{"formula": "zircon (ZrSiO₄)", "case": "missing oxygen atom paired with a substitutional yttrium impurity at the zirconium site (v_O–Y_Zr), charge 0, spin 1/2, about Cs symmetry, nucleus: Zr with 7 O at 2.08 to 2.25 Å, 3.14 Å from the atom with the most spin", "xc": "r²SCAN on HSE06 geometries", "remark": "this charge is never the stable one; the isotropic part lacks core polarization; in a test radical the isotropic part was over 25% off the all-electron value", "axial ⁹¹Zr hyperfine coupling b (A∥ = a + 2b) [MHz]": -2.75}
{"formula": "monoclinic ZrO2", "sg": "P21/c", "case": "Al on Zr's site next to a vacancy of O, charge 0, spin 1/2, on the O site with 3 Zr at a mean 2.09 Å, about C1 symmetry, nucleus: Zr with 7 O at 2.07 to 2.29 Å, 3.4 Å from the atom with the most spin", "xc": "hybrid DFT (HSE06)", "remark": "hardly checked against measurements for such a metal; the orbital term is left out, and may be large; the isotropic part lacks core polarization", "axial ⁹¹Zr hyperfine coupling b (A∥ = a + 2b) [MHz]": 0.47}
{"formula": "HfZrO₄", "sg": "Pc, No. 7", "case": "substitutional yttrium impurity at the hafnium site paired with a substitutional magnesium impurity at the hafnium site (Y_Hf–Mg_Hf), polar orthorhombic phase, Hf and Zr in alternate (001) planes, charge 0, spin 1/2, about C1 symmetry, nucleus: Zr with 7 O at 2.05 to 2.27 Å, 2.09 Å from the atom with the most spin", "xc": "hybrid DFT (HSE06)", "remark": "a lower, rearranged state exists; the isotropic part lacks core polarization", "axial ⁹¹Zr hyperfine coupling b (A∥ = a + 2b) [MHz]": 0.47}